{"compound": "Sc2Ga2AlN5", "space_group": "R-3m", "method": "PBEsol", "electron effective mass [m_e]": 0.39}
{"compound": "TaNb₅As₂P₄", "space_group": "Imm2", "system": "under uniaxial strain of +0.5% in the [001] direction", "method": "PBEsol", "calculated band gap [eV]": 0.00}
{"compound": "AuAgSn₈ intermetallic", "space_group": "C222", "system": "biaxially strained by +1.5% in the (001) plane", "method": "SevenNet-l3i5 (machine-learned potential)", "volume [Å³/atom]": 26.8}
{"compound": "MoW₃Se₈ (molybdenum tungsten selenide)", "system": "two-dimensional structure, +3% in-plane biaxial strain", "method": "PBE", "ionization potential [eV]": 5.23}